Crystal & Symmetry & System & Functional & Remark & Result \\
\hline
Y$_{6}$As$_{2}$PS$_{3}$ & P$\bar{1}$, #2 & - & PBEsol & - & density of states within about 0.4 eV of the Fermi level 0.308 states/eV per atom \\
GaAl3PSb3 & R3m & neutral Ga vacancy, 32-atom cell & optB88-vdW & - & density of states within about 0.4 eV of the Fermi level 0.284 states/eV per atom \\
SnGa$_{3}$Cu$_{4}$La$_{2}$ & P$\bar{4}$m2, #115 & neutral tin on the gallium site (Sn$_{\mathrm{Ga}}$) (4-fold site), 30-atom cell & r²SCAN+SOC & - & density of states within about 0.4 eV of the Fermi level 0.496 states/eV per atom \\
Nb & Fd$\bar{3}$m, #227 & - & LDA & - & density of states within about 0.4 eV of the Fermi level 1.018 states/eV per atom \\
Al$_{3}$CuNiPdZrHf$_{2}$ & Pm, #6 & - & r²SCAN & - & density of states within about 0.4 eV of the Fermi level 0.538 states/eV per atom; energy of mixing from Zr3PdNiCuAl3 and Hf3PdNiCuAl3 in the P-6 structure -0.348 meV/atom \\
YbNi2Si2 & I4/mmm & Pt substituting for Ni, 1 in 10 & PBEsol & doubtful: the average over energy may be far from the value at the Fermi level itself, and can even change the other way & density of states within about 0.4 eV of the Fermi level 2.476 states/eV per atom \\
Nb$_{3}$Ti$_{3}$Hf$_{2}$C$_{4}$ & P3m1, #156 & nitrogen substituting for carbon (N$_{\mathrm{C}}$) (site 3 of 4), 1 in 16 & HSE06 & - & density of states within about 0.4 eV of the Fermi level 0.514 states/eV per atom \\
Pt$_{3}$Ru$_{3}$MoTa & P$\bar{6}$m2, #187 & cobalt substituting for platinum (Co$_{\mathrm{Pt}}$), 1 in 9 & PBEsol & - & density of states within about 0.4 eV of the Fermi level 0.655 states/eV per atom \\